Calculated properties

| formula | case | functional | remark | migration barrier along [0 0 1] [eV] |
|---|---|---|---|---|
| ZrO2 | diffusion of zirconium-site scandium via zirconium vacancies, monoclinic, 5- charge state | RPA+ on r2SCAN's orbitals | The guest and the vacancy have formal charges of one sign, so they may repel, and be kept together only by the definition; this method missed its lab check | 2.44 |